- amorphous HfO2 with 6.7 OH per nm², reaction C11H19O2* + H2O → Hthd + OH* at a full inhibitor layer of 2,2,6,6-tetramethyl-3,5-heptanedione (enol) (bound by Hthd + OH* → C11H19O2* + H2O; 1.7 per nm²), 1.19 nm² cell, gas at 10 Pa: transition-state theory on ωB97M-V//r2SCAN+rVV10 (remark: r2SCAN+rVV10 missed its lab check on layers' densities and losses; crowded by its periodic images; one patch of a glass that a learned potential made) log10 of the net rate per site in s⁻¹ at 150 °C, for this reaction in the absence of competing ones -9.8, log10 of the net rate per site in s⁻¹ at 250 °C, for this reaction in the absence of competing ones -6.9, log10 of the net rate per site in s⁻¹ at 350 °C, for this reaction in the absence of competing ones -5.6, log10 of the net rate per site in s⁻¹ at 450 °C, for this reaction in the absence of competing ones -4.7